| Compound | Space group | Functional | Result |
|---|---|---|---|
| Cs2BaBr4 | I-42d | PBEsol, with HSE06's band energies | weighted electron mobility, the mobility times the density-of-states mass to the power 3/2 6 cm²/(V s); weighted hole mobility, the mobility times the density-of-states mass to the power 3/2 5 cm²/(V s); hole mobility in the basal plane, where the crystal is tetragonal, trigonal or hexagonal 0.0 cm²/(V s); electron mobility along c, where the crystal is tetragonal, trigonal or hexagonal 29 cm²/(V s); ambipolar mobility 1.4 cm²/(V s) |
| BaHfN2 | P4/nmm | PBEsol, with HSE06's band energies | weighted electron mobility, the mobility times the density-of-states mass to the power 3/2 74 cm²/(V s); electron mobility along c, where the crystal is tetragonal, trigonal or hexagonal 0.0 cm²/(V s) |